Relaxed structures from a DFT study of Y at the Σ7 (321)[-111] symmetric tilt grain boundary in bcc Mo

They can include metastable forms and reference structures, such as a clean host or a free molecule. Learned potentials proposed many of the starting structures, and made any amorphous part.

A periodic cell (Mo149Y), relaxed in r2SCAN with the first 20 atoms held:
150
Lattice="7.2764 6.8065 0 -6.3669 6.8065 0 0 0 25.7458" pbc="T T T"
Mo -0.894 1.156 0.536
Mo -4.533 7.961 0.536
Mo -1.804 7.962 0.536
Mo 0.925 7.962 0.536
Mo 3.654 7.962 0.536
Mo -1.869 3.673 0.943
Mo 0.859 3.672 0.943
Mo 3.588 3.673 0.943
Mo -0.05 10.479 0.943
Mo 2.678 10.479 0.943
Mo 0.036 1.312 23.963
Mo -3.602 8.119 23.963
Mo -0.873 8.119 23.963
Mo 1.855 8.119 23.963
Mo 4.584 8.119 23.963
Mo -2.767 5.698 24.999
Mo -0.039 5.698 24.999
Mo 2.69 5.698 24.999
Mo 5.419 5.698 24.999
Mo 1.78 12.504 24.999
Mo -5.468 6.019 2.038
Mo -2.741 6.02 2.04
Mo -0.013 6.021 2.038
Mo 2.717 6.021 2.038
Mo 5.446 6.02 2.038
Mo -0.017 1.722 2.887
Mo -3.655 8.529 2.885
Mo -0.928 8.529 2.887
Mo 1.802 8.53 2.886
Mo 4.53 8.529 2.887
Mo -3.643 4.111 3.627
Mo -0.914 4.112 3.63
Mo 1.816 4.111 3.623
Mo -1.825 10.918 3.626
Mo 0.904 10.917 3.626
Mo -4.571 6.558 4.524
Mo -1.845 6.56 4.523
Mo 0.886 6.559 4.521
Mo 3.616 6.558 4.521
Mo 6.346 6.558 4.522
Mo -1.839 2.2 5.358
Mo 0.89 2.201 5.36
Mo -2.751 9.008 5.363
Mo -0.022 9.009 5.358
Mo 2.708 9.01 5.358
Mo -2.738 4.625 6.174
Mo -0.014 4.624 6.163
Mo 2.716 4.626 6.174
Mo -0.916 11.433 6.169
Mo 1.814 11.433 6.174
Mo -0.008 0.272 7.031
Mo -3.649 7.076 7.033
Mo -0.923 7.075 7.03
Mo 1.806 7.083 7.023
Mo 4.539 7.079 7.023
Mo -0.92 2.71 7.91
Mo 1.806 2.707 7.911
Mo -1.835 9.517 7.902
Mo 0.888 9.516 7.903
Mo 3.627 9.511 7.904
Mo 3.645 5.113 8.649
Mo -4.541 5.11 8.663
Mo -1.82 5.117 8.669
Mo 0.9 5.118 8.657
Mo 0.007 11.919 8.659
Mo -5.455 7.602 9.545
Mo -2.732 7.6 9.543
Mo -0.022 7.624 9.535
Mo 2.72 7.62 9.521
Mo 5.468 7.609 9.529
Mo 2.748 3.163 10.523
Mo 1.828 9.968 10.538
Mo -2.71 3.145 10.556
Mo 0.02 3.152 10.575
Mo -0.9 9.97 10.561
Mo 1.734 5.654 10.923
Mo -0.968 5.594 11.042
Mo 4.556 5.634 10.986
Mo 0.904 12.405 11.023
Mo -3.675 5.587 11.05
Mo -0.852 1.14 12.135
Mo -4.497 7.945 12.132
Mo -1.764 7.95 12.139
Mo 0.956 7.968 12.143
Mo 3.705 7.98 12.105
Y 2.713 5.381 13.266
Mo 5.549 5.549 13.35
Mo -0.124 5.55 13.379
Mo -2.743 5.566 13.383
Mo 1.797 12.366 13.372
Mo -1.808 3.048 13.875
Mo 0.863 2.998 13.943
Mo 0.047 9.874 13.902
Mo 2.755 9.882 13.88
Mo -2.643 9.695 13.972
Mo -4.571 7.501 14.939
Mo -1.823 7.521 14.947
Mo 0.895 7.513 14.921
Mo 3.653 7.548 14.945
Mo 6.355 7.508 14.935
Mo -3.638 5.049 15.776
Mo -0.922 5.03 15.787
Mo 1.795 5.038 15.832
Mo 4.555 5.048 15.779
Mo 0.916 11.847 15.791
Mo -0.03 2.643 16.538
Mo 4.521 9.442 16.522
Mo 1.804 9.467 16.541
Mo 2.719 2.643 16.558
Mo -0.906 9.458 16.565
Mo -5.456 7.025 17.433
Mo -2.727 7.03 17.438
Mo 0.004 7.039 17.428
Mo 2.736 7.031 17.426
Mo 5.467 7.025 17.436
Mo -1.812 4.6 18.269
Mo 0.919 4.6 18.258
Mo 3.651 4.595 18.268
Mo 0.007 11.402 18.267
Mo 2.74 11.399 18.264
Mo -0.915 2.189 19.076
Mo 1.814 2.188 19.078
Mo -1.82 8.991 19.089
Mo 0.911 8.988 19.086
Mo 3.637 8.989 19.077
Mo -3.636 6.556 19.941
Mo -0.904 6.551 19.935
Mo 1.824 6.556 19.933
Mo 4.551 6.555 19.938
Mo 0.914 13.362 19.939
Mo -2.725 4.137 20.808
Mo 0.004 4.138 20.815
Mo 2.731 4.137 20.806
Mo -0.903 10.943 20.808
Mo 1.826 10.945 20.807
Mo 0.909 1.731 21.58
Mo -2.728 8.537 21.58
Mo 0.002 8.537 21.582
Mo 2.731 8.538 21.581
Mo 5.458 8.537 21.579
Mo -4.553 6.079 22.448
Mo -1.825 6.08 22.45
Mo 0.904 6.08 22.447
Mo 3.632 6.079 22.447
Mo 6.361 6.079 22.449
Mo -0.916 3.712 23.416
Mo 1.812 3.714 23.422
Mo -1.827 10.52 23.418
Mo 0.901 10.52 23.419
Mo 3.63 10.519 23.419

A slab (Mo149Y), relaxed in r2SCAN with the first 20 atoms held:
150
Lattice="7.2764 6.8065 0 -6.3669 6.8065 0 0 0 37.22" pbc="T T F"
Mo 0.014 1.483 17.141
Mo -3.624 8.29 17.141
Mo -0.895 8.29 17.141
Mo 1.833 8.29 17.141
Mo 4.562 8.29 17.141
Mo -2.746 5.765 18.059
Mo -0.018 5.765 18.059
Mo 2.711 5.765 18.059
Mo 5.44 5.765 18.059
Mo 1.801 12.571 18.059
Mo -0.871 1.008 19.441
Mo -4.51 7.814 19.441
Mo -1.781 7.814 19.441
Mo 0.948 7.814 19.441
Mo 3.676 7.814 19.441
Mo -1.858 3.556 19.504
Mo 0.871 3.555 19.504
Mo 3.599 3.556 19.504
Mo -0.039 10.362 19.504
Mo 2.69 10.362 19.504
Mo -2.735 5.773 6.503
Mo -0.006 5.773 6.503
Mo 2.723 5.773 6.503
Mo 5.451 5.773 6.503
Mo 1.813 12.579 6.503
Mo -1.853 3.374 7.245
Mo 0.876 3.374 7.245
Mo 3.604 3.374 7.245
Mo -0.034 10.18 7.245
Mo 2.695 10.181 7.245
Mo -4.537 7.757 7.955
Mo -1.808 7.756 7.955
Mo 0.92 7.756 7.955
Mo 3.649 7.756 7.955
Mo 6.378 7.756 7.955
Mo -3.601 5.328 8.82
Mo -0.872 5.328 8.82
Mo 1.857 5.328 8.82
Mo 4.585 5.328 8.82
Mo 0.947 12.134 8.82
Mo -2.687 2.897 9.653
Mo 0.041 2.897 9.653
Mo 2.77 2.897 9.653
Mo -0.868 9.703 9.653
Mo 1.861 9.703 9.653
Mo -5.424 7.27 10.501
Mo -2.695 7.27 10.501
Mo 0.034 7.27 10.501
Mo 2.762 7.27 10.501
Mo 5.491 7.27 10.501
Mo -1.807 4.831 11.369
Mo 0.922 4.831 11.369
Mo 3.65 4.831 11.369
Mo 0.012 11.637 11.369
Mo 2.741 11.638 11.369
Mo -0.899 2.402 12.2
Mo 1.83 2.402 12.2
Mo -1.808 9.208 12.2
Mo 0.921 9.208 12.2
Mo 3.649 9.208 12.2
Mo -3.63 6.779 13.039
Mo -0.902 6.779 13.039
Mo 1.827 6.779 13.039
Mo 4.556 6.779 13.039
Mo 0.918 13.586 13.039
Mo -2.714 4.347 13.892
Mo 0.015 4.347 13.892
Mo 2.743 4.347 13.892
Mo -0.895 11.154 13.892
Mo 1.834 11.153 13.892
Mo 0.92 1.927 14.705
Mo -2.718 8.734 14.705
Mo 0.01 8.734 14.705
Mo 2.739 8.734 14.705
Mo 5.468 8.734 14.705
Mo -4.546 6.284 15.543
Mo -1.817 6.285 15.543
Mo 0.912 6.285 15.543
Mo 3.641 6.285 15.542
Mo 6.369 6.285 15.543
Mo -0.895 3.864 16.473
Mo 1.834 3.864 16.474
Mo -1.805 10.67 16.474
Mo 0.924 10.671 16.474
Mo 3.653 10.67 16.474
Mo -2.746 5.808 20.862
Mo -0.026 5.81 20.868
Mo 2.704 5.809 20.867
Mo 5.434 5.81 20.865
Mo 1.797 12.619 20.869
Mo 0.002 1.532 21.75
Mo 4.55 8.338 21.749
Mo -3.636 8.338 21.752
Mo -0.91 8.336 21.753
Mo 1.82 8.337 21.751
Mo -3.634 3.906 22.439
Mo -0.903 3.906 22.445
Mo 1.827 3.905 22.439
Mo -1.813 10.712 22.44
Mo 0.915 10.71 22.437
Mo -4.563 6.33 23.354
Mo -1.842 6.333 23.372
Mo 0.891 6.334 23.368
Mo 3.62 6.332 23.364
Mo 6.35 6.332 23.362
Mo -1.833 1.971 24.183
Mo 0.899 1.961 24.197
Mo -2.744 8.772 24.201
Mo -0.014 8.776 24.193
Mo 2.718 8.776 24.186
Mo -2.736 4.394 25.01
Mo -0.011 4.386 25.003
Mo 2.718 4.383 25.001
Mo -0.919 11.184 25.006
Mo 1.814 11.195 25.012
Mo -0.005 0.012 25.846
Mo 4.54 6.81 25.848
Mo -3.643 6.818 25.89
Mo -0.914 6.819 25.875
Mo 1.804 6.817 25.863
Mo -0.904 2.463 26.712
Mo 1.821 2.464 26.724
Mo -1.816 9.249 26.714
Mo 0.926 9.252 26.71
Mo 3.649 9.261 26.712
Mo -4.532 4.873 27.569
Mo -1.798 4.885 27.566
Mo 0.935 4.885 27.561
Mo 3.65 4.875 27.557
Mo 0.013 11.664 27.559
Mo -5.466 7.307 28.391
Mo -2.732 7.316 28.412
Mo 2.748 7.302 28.376
Mo 5.469 7.308 28.376
Mo -0.022 7.323 28.464
Mo -0.877 9.785 29.215
Mo -2.74 2.929 29.259
Mo 2.719 2.905 29.254
Mo -0.044 2.971 29.252
Mo 1.838 9.749 29.263
Mo -0.94 5.306 29.978
Mo 1.77 5.344 29.993
Mo 4.492 5.344 29.975
Mo -3.66 5.394 29.975
Mo 0.846 12.143 29.973
Mo 1.053 7.75 30.72
Mo 3.617 7.733 30.709
Mo 6.3 7.744 30.701
Mo -4.754 7.773 30.701
Y -1.9 7.939 31.331

A slab (Mo150Y), relaxed in r2SCAN with the first 20 atoms held:
151
Lattice="7.2764 6.8065 0 -6.3669 6.8065 0 0 0 37.22" pbc="T T F"
Mo 0.014 1.483 17.141
Mo -3.624 8.29 17.141
Mo -0.895 8.29 17.141
Mo 1.833 8.29 17.141
Mo 4.562 8.29 17.141
Mo -2.746 5.765 18.059
Mo -0.018 5.765 18.059
Mo 2.711 5.765 18.059
Mo 5.44 5.765 18.059
Mo 1.801 12.571 18.059
Mo -0.871 1.008 19.441
Mo -4.51 7.814 19.441
Mo -1.781 7.814 19.441
Mo 0.948 7.814 19.441
Mo 3.676 7.814 19.441
Mo -1.858 3.556 19.504
Mo 0.871 3.555 19.504
Mo 3.599 3.556 19.504
Mo -0.039 10.362 19.504
Mo 2.69 10.362 19.504
Mo -2.734 5.775 6.503
Mo -0.006 5.775 6.503
Mo 2.723 5.775 6.503
Mo 5.452 5.775 6.503
Mo 1.813 12.581 6.503
Mo -1.852 3.375 7.245
Mo 0.876 3.375 7.245
Mo 3.605 3.375 7.245
Mo -0.033 10.182 7.245
Mo 2.696 10.182 7.245
Mo -4.537 7.758 7.955
Mo -1.808 7.758 7.955
Mo 0.921 7.758 7.955
Mo 3.649 7.758 7.955
Mo 6.378 7.758 7.955
Mo -3.6 5.329 8.82
Mo -0.872 5.329 8.82
Mo 1.857 5.329 8.82
Mo 4.586 5.329 8.82
Mo 0.948 12.135 8.82
Mo -2.687 2.898 9.653
Mo 0.042 2.898 9.653
Mo 2.77 2.898 9.653
Mo -0.868 9.704 9.653
Mo 1.861 9.704 9.653
Mo -5.423 7.271 10.501
Mo -2.695 7.271 10.501
Mo 0.034 7.271 10.501
Mo 2.763 7.271 10.5
Mo 5.491 7.271 10.501
Mo -1.807 4.832 11.369
Mo 0.922 4.832 11.369
Mo 3.651 4.832 11.369
Mo 0.012 11.639 11.369
Mo 2.741 11.639 11.369
Mo -0.898 2.402 12.2
Mo 1.83 2.402 12.2
Mo -1.808 9.209 12.2
Mo 0.921 9.209 12.2
Mo 3.649 9.209 12.2
Mo -3.63 6.78 13.039
Mo -0.901 6.78 13.039
Mo 1.827 6.78 13.039
Mo 4.556 6.78 13.039
Mo 0.918 13.586 13.039
Mo -2.714 4.348 13.892
Mo 0.015 4.348 13.892
Mo 2.744 4.348 13.891
Mo -0.895 11.154 13.892
Mo 1.834 11.154 13.891
Mo 0.92 1.928 14.705
Mo -2.718 8.734 14.705
Mo 0.011 8.734 14.704
Mo 2.739 8.734 14.705
Mo 5.468 8.734 14.705
Mo -4.546 6.285 15.542
Mo -1.817 6.285 15.542
Mo 0.912 6.285 15.543
Mo 3.64 6.285 15.543
Mo 6.369 6.285 15.542
Mo -0.895 3.864 16.474
Mo 1.834 3.864 16.473
Mo -1.804 10.671 16.473
Mo 0.925 10.671 16.473
Mo 3.653 10.671 16.473
Mo -2.749 5.809 20.865
Mo -0.019 5.809 20.865
Mo 2.71 5.811 20.868
Mo 5.44 5.809 20.865
Mo 1.799 12.615 20.865
Mo 0.006 1.528 21.752
Mo -3.632 8.337 21.752
Mo -0.902 8.336 21.751
Mo 1.827 8.336 21.752
Mo 4.555 8.335 21.751
Mo -3.626 3.905 22.437
Mo -0.898 3.904 22.441
Mo 1.831 3.904 22.44
Mo -1.806 10.711 22.436
Mo 0.923 10.71 22.437
Mo -4.558 6.327 23.367
Mo -1.828 6.329 23.365
Mo 0.899 6.33 23.364
Mo 3.627 6.329 23.361
Mo 6.356 6.329 23.366
Mo -1.827 1.97 24.194
Mo 0.903 1.969 24.194
Mo -2.735 8.775 24.188
Mo -0.006 8.775 24.19
Mo 2.723 8.773 24.194
Mo -2.73 4.383 25.012
Mo 0 4.385 25.009
Mo 2.732 4.384 25.004
Mo -0.906 11.19 25.005
Mo 1.82 11.19 25.008
Mo 0.001 0.011 25.863
Mo -3.639 6.818 25.858
Mo -0.916 6.818 25.857
Mo 1.815 6.816 25.861
Mo 4.549 6.815 25.869
Mo -0.893 2.447 26.729
Mo 1.842 2.448 26.717
Mo -1.803 9.261 26.722
Mo 0.923 9.258 26.724
Mo 3.654 9.26 26.727
Mo 0.933 4.87 27.537
Mo -4.526 4.88 27.568
Mo -1.798 4.886 27.559
Mo 3.67 4.872 27.558
Mo 0.024 11.682 27.569
Mo -5.436 7.309 28.393
Mo -2.702 7.313 28.402
Mo 0.017 7.325 28.407
Mo 2.756 7.315 28.396
Mo 5.468 7.297 28.394
Mo -0.019 2.923 29.246
Mo 2.735 2.924 29.311
Mo -0.907 9.741 29.277
Mo 1.808 9.74 29.273
Mo 4.531 9.733 29.271
Mo -3.686 5.351 29.977
Mo -0.952 5.354 29.986
Mo 1.808 5.393 29.956
Mo 4.51 5.352 29.999
Mo 0.844 12.157 29.992
Mo -0.889 0.968 30.742
Mo 0.854 7.743 30.728
Mo 3.63 7.741 30.717
Mo -4.563 7.714 30.758
Mo -1.857 7.745 30.75
Y 1.051 3.482 31.976

A slab (Mo149Y), relaxed in r2SCAN with the first 20 atoms held:
150
Lattice="7.2764 6.8065 0 -6.3669 6.8065 0 0 0 37.22" pbc="T T F"
Mo 0.014 1.483 17.141
Mo -3.624 8.29 17.141
Mo -0.895 8.29 17.141
Mo 1.833 8.29 17.141
Mo 4.562 8.29 17.141
Mo -2.746 5.765 18.059
Mo -0.018 5.765 18.059
Mo 2.711 5.765 18.059
Mo 5.44 5.765 18.059
Mo 1.801 12.571 18.059
Mo -0.871 1.008 19.441
Mo -4.51 7.814 19.441
Mo -1.781 7.814 19.441
Mo 0.948 7.814 19.441
Mo 3.676 7.814 19.441
Mo -1.858 3.556 19.504
Mo 0.871 3.555 19.504
Mo 3.599 3.556 19.504
Mo -0.039 10.362 19.504
Mo 2.69 10.362 19.504
Mo -2.734 5.775 6.503
Mo -0.005 5.775 6.503
Mo 2.723 5.775 6.503
Mo 5.452 5.775 6.504
Mo 1.814 12.582 6.504
Mo -1.852 3.376 7.246
Mo 0.877 3.376 7.246
Mo 3.605 3.376 7.246
Mo -0.033 10.182 7.245
Mo 2.696 10.182 7.246
Mo -4.536 7.758 7.955
Mo -1.808 7.758 7.955
Mo 0.921 7.758 7.955
Mo 3.65 7.758 7.955
Mo 6.378 7.758 7.955
Mo -3.6 5.329 8.82
Mo -0.871 5.329 8.82
Mo 1.857 5.329 8.82
Mo 4.586 5.329 8.82
Mo 0.948 12.135 8.82
Mo -2.687 2.898 9.653
Mo 0.042 2.898 9.653
Mo 2.771 2.898 9.653
Mo -0.868 9.704 9.653
Mo 1.861 9.704 9.653
Mo -5.423 7.271 10.501
Mo -2.694 7.271 10.501
Mo 0.034 7.271 10.501
Mo 2.763 7.271 10.501
Mo 5.492 7.271 10.501
Mo -1.806 4.832 11.369
Mo 0.922 4.832 11.369
Mo 3.651 4.832 11.369
Mo 0.013 11.639 11.369
Mo 2.742 11.639 11.369
Mo -0.898 2.403 12.2
Mo 1.831 2.403 12.2
Mo -1.807 9.209 12.2
Mo 0.921 9.209 12.2
Mo 3.65 9.209 12.2
Mo -3.63 6.78 13.039
Mo -0.901 6.78 13.039
Mo 1.827 6.78 13.039
Mo 4.556 6.78 13.039
Mo 0.918 13.587 13.039
Mo -2.714 4.348 13.892
Mo 0.015 4.348 13.892
Mo 2.744 4.348 13.891
Mo -0.894 11.154 13.891
Mo 1.834 11.154 13.892
Mo 0.92 1.928 14.705
Mo -2.718 8.734 14.705
Mo 0.011 8.734 14.705
Mo 2.74 8.734 14.705
Mo 5.468 8.734 14.705
Mo -4.545 6.285 15.543
Mo -1.817 6.285 15.543
Mo 0.912 6.285 15.542
Mo 3.641 6.285 15.542
Mo 6.369 6.285 15.542
Mo -0.895 3.864 16.473
Mo 1.834 3.864 16.474
Mo -1.804 10.671 16.473
Mo 0.925 10.671 16.473
Mo 3.653 10.671 16.473
Mo -2.748 5.81 20.865
Mo -0.022 5.81 20.864
Mo 2.709 5.809 20.864
Mo 5.435 5.808 20.867
Mo 1.799 12.617 20.866
Mo 0.006 1.528 21.752
Mo -3.633 8.336 21.752
Mo -0.903 8.338 21.751
Mo 1.826 8.335 21.751
Mo 4.556 8.334 21.753
Mo -3.626 3.905 22.439
Mo -0.898 3.905 22.436
Mo 1.829 3.905 22.427
Mo -1.812 10.714 22.445
Mo 0.922 10.714 22.44
Mo -4.56 6.331 23.365
Mo -1.83 6.332 23.36
Mo 0.906 6.331 23.368
Mo 3.627 6.33 23.372
Mo 6.355 6.33 23.37
Mo -1.829 1.966 24.195
Mo 0.897 1.976 24.192
Mo -2.738 8.787 24.19
Mo -0.004 8.779 24.184
Mo 2.727 8.775 24.189
Mo -2.724 4.384 24.999
Mo 0.004 4.39 25
Mo 2.734 4.391 25.023
Mo -0.906 11.195 25.013
Mo 1.813 11.192 25.013
Mo -3.644 6.818 25.847
Mo -0.911 6.827 25.848
Mo -0.009 0.01 25.866
Mo 1.818 6.826 25.869
Mo 4.54 6.811 25.872
Mo -0.903 2.439 26.72
Mo 1.822 2.458 26.714
Mo -1.803 9.265 26.696
Mo 0.945 9.257 26.704
Mo 3.654 9.256 26.722
Mo -4.514 4.886 27.539
Mo -1.795 4.888 27.55
Mo 0.93 4.885 27.552
Mo 3.665 4.875 27.579
Mo -0.006 11.696 27.604
Mo -5.432 7.322 28.395
Mo -2.71 7.316 28.38
Mo 0.03 7.34 28.385
Mo 5.48 7.301 28.443
Mo 2.791 7.285 28.457
Mo -2.741 2.969 29.248
Mo 2.711 2.955 29.219
Mo -0.875 9.665 29.195
Mo -0.028 2.932 29.255
Mo 1.813 9.778 29.26
Mo -3.683 5.386 29.981
Mo -0.952 5.368 29.957
Mo 1.631 5.356 29.98
Mo 1.026 12.193 29.976
Y 4.513 5.151 30.704
Mo -4.537 7.818 30.715
Mo -1.847 7.782 30.695
Mo 0.885 7.799 30.731
Mo 6.338 7.808 30.718
Mo 3.57 7.97 30.742

A slab (Mo149Y), relaxed in r2SCAN with the first 20 atoms held:
150
Lattice="7.2764 6.8065 0 -6.3669 6.8065 0 0 0 37.22" pbc="T T F"
Mo 0.014 1.483 17.141
Mo -3.624 8.29 17.141
Mo -0.895 8.29 17.141
Mo 1.833 8.29 17.141
Mo 4.562 8.29 17.141
Mo -2.746 5.765 18.059
Mo -0.018 5.765 18.059
Mo 2.711 5.765 18.059
Mo 5.44 5.765 18.059
Mo 1.801 12.571 18.059
Mo -0.871 1.008 19.441
Mo -4.51 7.814 19.441
Mo -1.781 7.814 19.441
Mo 0.948 7.814 19.441
Mo 3.676 7.814 19.441
Mo -1.858 3.556 19.504
Mo 0.871 3.555 19.504
Mo 3.599 3.556 19.504
Mo -0.039 10.362 19.504
Mo 2.69 10.362 19.504
Mo -5.423 5.832 6.505
Mo -2.733 5.797 6.526
Mo -0.001 5.815 6.488
Mo 5.449 5.821 6.505
Mo 2.68 5.981 6.48
Y -2.741 9.968 6.515
Mo 0.744 3.374 7.239
Mo 0.137 10.206 7.245
Mo 2.705 10.208 7.238
Mo -1.838 3.382 7.262
Mo -1.77 7.679 8.03
Mo -4.55 7.777 8.004
Mo 0.92 7.791 7.965
Mo 3.641 7.79 7.975
Mo 6.356 7.752 7.97
Mo -3.6 5.329 8.841
Mo 1.898 5.299 8.766
Mo 4.589 5.314 8.781
Mo -0.862 5.353 8.838
Mo 0.955 12.141 8.827
Mo 2.771 2.893 9.643
Mo -0.899 9.713 9.617
Mo -2.688 2.906 9.67
Mo 0.037 2.903 9.669
Mo 1.87 9.71 9.683
Mo -5.436 7.272 10.508
Mo -2.694 7.274 10.527
Mo 0.052 7.266 10.519
Mo 2.762 7.266 10.501
Mo 5.482 7.255 10.502
Mo -1.803 4.84 11.38
Mo 0.926 4.84 11.359
Mo 3.648 4.826 11.356
Mo 0.009 11.636 11.361
Mo 2.741 11.638 11.38
Mo -0.891 2.408 12.205
Mo 1.839 2.409 12.183
Mo -1.8 9.213 12.194
Mo 0.918 9.209 12.194
Mo 3.658 9.206 12.207
Mo -3.629 6.789 13.039
Mo -0.895 6.781 13.045
Mo 1.835 6.777 13.041
Mo 4.556 6.776 13.034
Mo 0.917 13.593 13.036
Mo -2.712 4.348 13.898
Mo 0.023 4.345 13.89
Mo 2.746 4.347 13.886
Mo -0.894 11.155 13.888
Mo 1.835 11.154 13.892
Mo 0.92 1.927 14.713
Mo -2.72 8.736 14.7
Mo 0.012 8.736 14.704
Mo 2.74 8.733 14.706
Mo 5.468 8.735 14.707
Mo -4.547 6.284 15.543
Mo -1.816 6.286 15.542
Mo 0.913 6.285 15.544
Mo 3.641 6.283 15.542
Mo 6.368 6.283 15.543
Mo -0.895 3.864 16.476
Mo 1.834 3.864 16.475
Mo -1.805 10.669 16.473
Mo 0.924 10.671 16.473
Mo 3.653 10.67 16.475
Mo -2.749 5.811 20.866
Mo -0.02 5.811 20.867
Mo 2.709 5.81 20.867
Mo 5.437 5.81 20.866
Mo 1.799 12.616 20.867
Mo 0.005 1.532 21.751
Mo -3.633 8.339 21.752
Mo -0.904 8.338 21.751
Mo 1.825 8.338 21.752
Mo 4.554 8.338 21.752
Mo -3.628 3.907 22.44
Mo -0.9 3.908 22.44
Mo 1.829 3.908 22.44
Mo -1.809 10.714 22.44
Mo 0.92 10.714 22.44
Mo -4.562 6.333 23.366
Mo -1.833 6.333 23.366
Mo 0.896 6.333 23.366
Mo 3.625 6.333 23.366
Mo 6.353 6.333 23.366
Mo -1.83 1.972 24.19
Mo 0.899 1.972 24.19
Mo -2.74 8.779 24.19
Mo -0.011 8.778 24.19
Mo 2.718 8.779 24.19
Mo -2.733 4.387 25.006
Mo -0.005 4.387 25.005
Mo 2.724 4.387 25.006
Mo -0.914 11.194 25.006
Mo 1.815 11.194 25.005
Mo -0.007 0.013 25.859
Mo -3.645 6.819 25.859
Mo -0.916 6.819 25.859
Mo 1.812 6.819 25.859
Mo 4.541 6.819 25.859
Mo -0.895 2.455 26.722
Mo 1.834 2.455 26.721
Mo -1.804 9.262 26.721
Mo 0.924 9.262 26.721
Mo 3.653 9.262 26.721
Mo -4.524 4.881 27.568
Mo -1.795 4.881 27.568
Mo 0.933 4.881 27.568
Mo 3.662 4.881 27.568
Mo 0.024 11.687 27.568
Mo -5.44 7.316 28.402
Mo -2.711 7.316 28.402
Mo 0.018 7.316 28.402
Mo 2.746 7.316 28.402
Mo 5.475 7.316 28.402
Mo -2.734 2.936 29.27
Mo -0.006 2.936 29.27
Mo 2.723 2.936 29.27
Mo -0.915 9.742 29.27
Mo 1.813 9.742 29.27
Mo -3.694 5.361 29.974
Mo -0.966 5.361 29.974
Mo 1.763 5.361 29.974
Mo 4.492 5.361 29.974
Mo 0.853 12.167 29.974
Mo -4.575 7.759 30.718
Mo -1.847 7.759 30.718
Mo 0.882 7.759 30.718
Mo 3.61 7.759 30.718
Mo 6.339 7.759 30.718
